First-principles data

C14H12Br2O6Zn in C2/c by r²SCAN+rVV10 -> mean Bader basin volume V<sub>Bader</sub> of Zn 10.2 Å3, mean Bader basin volume V<sub>Bader</sub> of H 4.7 Å3, mean Bader basin volume V<sub>Bader</sub> of C 10.3 Å3, mean Bader basin volume V<sub>Bader</sub> of O 15.5 Å3, mean Bader basin volume V<sub>Bader</sub> of Br 36.0 Å3
triclinic NpTl<sub>5</sub>S<sub>5</sub> in No. 2 by r²SCAN+rVV10 -> distance between the nearest neptunium and sulfur atoms 2.51 Å, distance between the nearest thallium and sulfur atoms 2.93 Å
rhombohedral Ag<sub>15</sub>Ca<sub>2</sub>Sr<sub>2</sub> in No. 166 by r²SCAN -> volume-normalised absorption cross-section of a small spherical particle in water over 400–700 nm 44 μm²/μm³, volume-normalised absorption cross-section of a small spherical particle in water over 700–1350 nm 2.9 μm²/μm³
orthorhombic TlNaRb<sub>2</sub>P<sub>2</sub> in No. 72 by r²SCAN+rVV10 -> distance to the convex hull 15 meV per atom, E<sub>coh</sub> 2.46 eV atom⁻¹, calculated density 4.34 g/cm³, spin-orbit-corrected formation energy per atom -0.418 eV atom⁻¹